Formula & Space group & Case & Method & Electron work function [eV] \\
\hline
N5 Ta1 Y4(31-2) & C2/m, no. 12 & - & r²SCAN & 1.7 \\
La1 Li1 Mg2(131) & Cmcm, no. 63 & - & r²SCAN & 3.1 \\
C2 N1 Sc2 W1(10-14) & P63/mmc, no. 194 & - & r²SCAN & 3.6 \\
full-Heusler Ru2TiGe(100) & - & - & r²SCAN & 3.5 \\
Pd2AgZn & I4/mmm & (210) surface & r²SCAN & 4.3 \\
As1 Pd5 Tl1(113) & P4/mmm, no. 123 & - & r²SCAN & 4.6 \\
Ba1 Sc3 Te6(021) & C2/m, no. 12 & - & r²SCAN & 5.2 \\
F1 In1 Nb1 O2(001) & P4/mmm, no. 123 & - & r²SCAN & 4.0 \\
B1 Co1 Ti1(10-11) & P-62m, no. 189 & ISPIN = 1 & r²SCAN & 3.5 \\
Ge1 In3 O6(100) & Ia-3, no. 206 & - & r²SCAN & 4.6 \\
Al2 Au1 Li1(100) & Fm-3m, no. 225 & - & r²SCAN & 3.4 \\
B1 Sc3 Sn1(110) & Pm-3m, no. 221 & - & r²SCAN & 2.5 \\